Cu on framework Al in siliceous OFF zeolite with 4 Ge | The DFT code (rVV10) | binding of CO 139 kJ/mol | binding of N2 70.0 kJ/mol | binding of CO2 45.6 kJ/mol | largest sphere that passes 5.8 Å